DFT results

Crystal  Space group  Functional  Result  experimental value
lithium niobite (LiNbO2)  -  HSE06 hybrid DFT  computed minimum direct energy gap 2.44 eV; bandgap calculated with spin–orbit coupling (SOC) 2.38 eV; D_calc 5.81 g/cm³; energy above the convex hull of competing phases -118 meV atom⁻¹  -
SrLaMgTaO6  Pc  HSE06 hybrid DFT  computed minimum direct energy gap 5.83 eV  -
triclinic CaZrGeO5  No. 2  HSE06 hybrid DFT  computed minimum direct energy gap 5.68 eV; bandgap calculated with spin–orbit coupling (SOC) 5.67 eV  -
orthorhombic MgV2O5  No. 63  HSE06 hybrid DFT  computed minimum direct energy gap 3.86 eV  -
orthorhombic Ca2PdH4  No. 62  HSEsol  computed minimum direct energy gap 2.61 eV; bandgap calculated with spin–orbit coupling (SOC) 2.43 eV; D_calc 3.76 g/cm³; energy above the convex hull of competing phases 2 meV atom⁻¹  -
BaMn2P2  I4/mmm  HSE06 hybrid DFT  computed minimum direct energy gap 1.22 eV  -
orthorhombic ordered In0.5Al0.5N  No. 26  HSE06 hybrid DFT  computed minimum direct energy gap 2.56 eV; bandgap calculated with spin–orbit coupling (SOC) 2.56 eV; D_calc 5.56 g/cm³; energy above the convex hull of competing phases 78 meV atom⁻¹  In0.5Al0.5N (alloy, wurtzite, P63mc): optical gap 2.56 eV (film, sputtered on sapphire, degenerate n-type 10^20-10^21 cm-3, Burstein-Moss shifted)
ZnBeSi2N4  P21  HSE06 hybrid DFT  computed minimum direct energy gap 6.04 eV; D_calc 4.16 g/cm³; energy above the convex hull of competing phases 43 meV atom⁻¹  -